Sc(MeCp)3 adsorbed on Al/Sc-terminated Al3Sc(111) precovered with 6.9 H per nm², 2.03 nm² cell; rev-vdW-DF2 (remark: the surface itself rearranges; the search may have missed a lower arrangement of the layer); shortest bond from adsorbate C to surface Sc 2.46 Å; longest Sc-C bond length within the adsorbate 2.53 Å; longest C-C bond length within the adsorbate 1.50 Å